## Ba₃PbTa₂O₉ in P3̄m1
r2SCAN results
hole effective mass (harmonic mean over directions): 0.545 m_0

## germanium(II) sulfide, ultrathin sheet, +1.6% in-plane uniaxial strain perpendicular to the shortest lattice vector, other dimensions fixed
LDA results
me*: 0.19 m_0